As4W5 in I4/m, tetragonal by DFT (PBEsol) => density of states within about 0.2 eV of the Fermi level 0.397 states/eV per atom
TaWNbC3 in P3m1 by hybrid DFT (HSE06) => density of states within about 0.2 eV of the Fermi level 0.309 states/eV per atom
NbTi5 in Amm2, orthorhombic, [001] axis strained by -3%, remaining dimensions unchanged by BLYP => density of states within about 0.2 eV of the Fermi level 1.385 states/eV per atom
Co2Ga4Sc in R-3m, rhombohedral by MACE-MPA-0 (machine-learned potential) (remark: without LO-TO splitting) => top optical phonon 271 cm-1